crystal & system & theory & remark & result \\
\hline
a free-standing (001) film of 6 cation layers cut from polar orthorhombic (Pca21) HfO2 & polar axis c, 1×2 cell, with 2 × (OH⁻ added on the positive face and H⁺ added on the negative face), doped with 1 Ti for Hf per 52 Å² cell, dopants in the middle layers & r2SCAN on r2SCAN+rVV10 geometries & not checked against measurements & E$_{sol}$ (from rutile TiO$_{2}$, releasing m-HfO$_{2}$) 0.231 eV per Ti \\
slab model of the orthorhombic Pca21 ZrO$_{2}$ (001) surface (free-standing, 6 cation layers) & polar c direction, each 53 Å² 1×2 cell carrying 2 OH⁻ on its positive polar surface and as many H⁺ on its negative one, with 1 Ti in place of Zr in the outermost cation plane on the negative side & r2SCAN on r2SCAN+rVV10 geometries & not checked against measurements & E$_{sol}$ (from rutile TiO$_{2}$, releasing m-ZrO$_{2}$) -0.319 eV per Ti \\